Calculated properties

We ran MACE-MPA-0 (machine-learned potential) on In2ZnGeO6 (P-6m2) (remark: without LO-TO splitting) and found that its highest zone-center phonon frequency is 727 cm⁻¹.